Sc2Co3Ga (space group R-3m) (at 10 GPa) was studied in PBEsol, where its density of states within about 0.2 eV of the Fermi level equals 1.122 states/eV per atom.
Within LDA, TiNiSi4 (space group R-3m) (+1.5% uniaxial strain along [11-20]) is found to have a density of states within about 0.2 eV of the Fermi level of 0.362 states/eV per atom, an energy relative to the unstrained cell of 1.702 meV/atom and a uniaxial stress, positive in tension of 2.536 GPa.